Calculated properties

formula & space group & system & method & surface energy [J/m2] \\
\hline
BeSiAs$_2$ & P-42c & (101) facet & r2SCAN meta-GGA & 1.17 \\